Formula & Space group & Functional & Remark & E$_{form}$ [eV/atom] & experimental value \\
\hline
VO (vanadium monoxide) & I$\bar{4}$m2, #119 & RPA@r2SCAN & - & -1.69 & VO (face-centred cubic, Fm-3m): formation enthalpy -431.8 kJ/mol (298 K) \\
RbNa2VO4 & I-42m & r2SCAN & - & -2.39 & - \\
Mg$_{3}$As$_{2}$ (magnesium arsenide) & C2/m, #12 & HSE06 & - & -0.73 & Mg3As2 (phase not stated): formation enthalpy -371.5 kJ/mol, or -0.7701 eV/atom (298 K) \\
Hg$_{2}$MgS$_{3}$ & Cc, #9 & PBEsol & doubtful: it relaxed to a cell whose proportions differ from the given one's by over 8% & -0.60 & - \\
InAgPdPt & Pmmm, #47 & vdW-DF-cx & doubtful: it includes the strain energy of another functional's geometry & -0.33 & - \\
Y$_{6}$Sb$_{5}$S & C2/m, #12 & PBEsol & - & -1.35 & - \\
Cr$_{5}$Ta & Cmmm, #65 & PBEsol & - & 0.06 & - \\
Ga$_{5}$IrHf & P4/mmm, #123 & PET-MAD-S 1.6 (machine-learned potential) & - & -0.44 & - \\
B4NPAs2 & P-4m2 & WC & - & -0.11 & - \\
GaFeMn$_{4}$ & C2/m, #12 & PET-OMat-S (machine-learned potential) & - & -0.04 & - \\
Ni$_{3}$Pt$_{3}$GeSi$_{2}$ & I$\bar{4}$m2, #119 & PBEsol & - & -0.50 & - \\
ZnWV & P3m1, #156 & HSE06 & doubtful: it includes the strain energy of another functional's geometry & 0.16 & - \\
MgBeSnPbAs4 & C2 & PET-MAD-S 1.6+D3(BJ) (machine-learned potential) & - & -0.23 & - \\
In$_{5}$Pd$_{4}$Co & P4/mmm, #123 & PBEsol & - & -0.40 & - \\
Ga$_{6}$InP$_{3}$As$_{4}$ & R3m, #160 & PBEsol+D3(BJ) & doubtful: it includes the strain energy of another functional's geometry & -0.27 & - \\
Hg$_{4}$MgSeTe$_{4}$ & R3m, #160 & PBEsol & - & -0.28 & - \\
AlIrZr & P$\bar{6}$2m, #189 & PET-MAD-S 1.6 (machine-learned potential) & - & -1.01 & - \\
GeSnS$_{2}$Te$_{2}$ & P$\bar{3}$m1, #164 & PET-OMat-S (machine-learned potential) & doubtful: it includes the strain energy of another functional's geometry & -0.01 & - \\
ScTlF$_{6}$ & R$\bar{3}$, #148 & PBEsol & - & -2.86 & - \\
PbH4 & I-43m & r2SCAN+D3(BJ) & - & 0.48 & - \\
MgZrSe2 & P63/mmc & HSE06 & - & -1.42 & - \\
AlGa$_{2}$ZnBa & I$\bar{4}$m2, #119 & PBEsol & - & -0.40 & - \\
Sn$_{2}$Mg$_{4}$S$_{3}$Se$_{3}$ & Cm, #8 & MACE-MPA-0 (machine-learned potential) & - & -0.94 & - \\
BiPdHf & P$\bar{6}$2m, #189 & TM & - & -0.24 & - \\